- gas-phase reaction Ru(iPr-amd)3 → Ru(iPr-amd)2 + iPr-amd, iPr-amd: N,N'-diisopropylacetamidinato: a collision-limit estimate on PBE0-D3(BJ) (remark: not checked against measurements) log10 of the upper-bound first-order rate constant (s⁻¹) in the high-pressure limit at 200 °C -9.1, log10 of the upper-bound first-order rate constant (s⁻¹) in the high-pressure limit at 300 °C -3.5, log10 of the upper-bound first-order rate constant (s⁻¹) in the high-pressure limit at 400 °C 0.4